First-principles data

Within HSE06, the (10-10) surface of BaPdIn (P-62m) (20.1 Å thick film) (remark: doubtful: it includes the strain energy of another functional's geometry) is found to have a specific surface energy of 0.53 J/m².

Within optPBE-vdW, the (10-10) surface of Sc₃As₂S (P-3m1) (6.5 Å thick film) (remark: doubtful: it includes the strain energy of another functional's geometry) is found to have a specific surface energy of 1.87 J/m².

Within SevenNet-l3i5 (machine-learned potential), the (010) surface of TiCoAs (Pnma) (3.7 Å film) is found to have a specific surface energy of 1.51 J/m².

The (1 1 0) surface of Pd₂B (Pnnm) (10.4 Å thick film) was studied in vdW-DF (remark: doubtful: it includes the strain energy of another functional's geometry), where its specific surface energy equals 1.23 J/m².

Within r²SCAN, the (0 0 1) surface of Ta₃WRu₂ (Imma) (6.7 Å thick film) is found to have a specific surface energy of 3.08 J/m².

The (0 1 0) surface of NpPt (Cmcm) (20.6 Å thick film) was studied in LDA, where its specific surface energy equals 1.40 J/m².

Within PBEsol, the (1 1 0) surface of LaY₂In₃ (P4/mmm) (8.0 Å thick film) (remark: doubtful: the cells may differ in a second way, such as a distortion that only some of them made, so their differences needn't come from the stated change) is found to have a specific surface energy of 1.03 J/m².

Within r2SCAN+rVV10, the (0 0 1) surface of Pt₄Ag (C2/m) (17.9 Å thick film) (remark: doubtful: it includes the strain energy of another functional's geometry) is found to have a specific surface energy of 2.45 J/m².

The (11-20) surface of Y₂PTe (P6₃/mmc) (10.1 Å thick film) was studied in MS-B86bl (remark: doubtful: it includes the strain energy of another functional's geometry), where its specific surface energy equals 1.01 J/m².

The (1 1 0) surface of CrTaC₂ (P4/mmm) (10.8 Å thick film) was studied in HSE06 (remark: doubtful: it includes the strain energy of another functional's geometry), where its specific surface energy equals 1.99 J/m².

The (0 1 0) surface of TiSi (Cmmm) (6.2 Å thick film) was studied in LDA (remark: doubtful: it includes the strain energy of another functional's geometry), where its specific surface energy equals 1.47 J/m².

Within EAM (force field), the (1 0 1) surface of θ-Al₂Cu (5.6 Å thick film) is found to have a specific surface energy of 1.22 J/m².

Within r²SCAN, the (1 1 0) surface of MgPtNiAl (F-43m) (8.5 Å thick film) is found to have a specific surface energy of 1.34 J/m².

Within mBEEF, the (010) surface of GaAlPSb (Cm) (10.2 Å film) (remark: doubtful: it includes the strain energy of another functional's geometry) is found to have a specific surface energy of 0.54 J/m².

Within EAM (force field), the (1 0 0) surface of CoNi₄Cu₅ (C2/m) (12.4 Å thick film) is found to have a specific surface energy of 1.86 J/m².

The (0 1 0) surface of Sc₆SiSe₅ (C2/m) (17.2 Å thick film) was studied in SevenNet-l3i5 (machine-learned potential), where its specific surface energy equals 0.65 J/m².

Within PBEsol, the (1 0 1) surface of Ir₃Ge (I4/mcm) (6.6 Å thick film) is found to have a specific surface energy of 2.22 J/m².

Within TM, the (11-20) surface of Ru₃CuAl₂ (P-3m1) (8.4 Å thick film) (remark: doubtful: it includes the strain energy of another functional's geometry) is found to have a specific surface energy of 2.66 J/m².

Within r²SCAN, the (1 0 0) surface of VCo₂NiSi₅ (Imm2) (5.6 Å thick film) is found to have a specific surface energy of 2.06 J/m².

Within LDA, the (100) surface of Na2CdTiO4 (I-4) (10.2 Å film) (remark: doubtful: it includes the strain energy of another functional's geometry) is found to have a specific surface energy of 1.01 J/m².

Within SevenNet-l3i5 (machine-learned potential), the (1 0 1) surface of V₆Ga₂C (I4/mmm) (13.2 Å thick film) is found to have a specific surface energy of 1.98 J/m².

The (100) surface of ScIn3AlN5 (Imm2) (6.9 Å film) was studied in LDA (remark: doubtful: it includes the strain energy of another functional's geometry), where its specific surface energy equals 1.65 J/m².

Within PBEsol, the (001) surface of Sc2TiO5 (Cmcm) (20.0 Å film) is found to have a specific surface energy of 1.10 J/m².

Within HSE06, the (1 1 0) surface of MgPtIn (I4mm) (14.7 Å thick film) (remark: doubtful: it includes the strain energy of another functional's geometry) is found to have a specific surface energy of 0.80 J/m².